Calculations on a Si dopant on a Mo site (SiMo) in molybdenum mononitride in #156 (1 out of 18) with HSE06 yield a N(E) within ~0.4 eV of EF of 0.407 states/eV per atom.
Calculations on an Ag dopant on a Pd site (AgPd) (next to 4 Cu, 4 Mg and 6 Pd) in Mg₄Pd₅Cu in #123 (1 out of 20) with vdW-DF2 yield a N(E) within ~0.4 eV of EF of 0.333 states/eV per atom.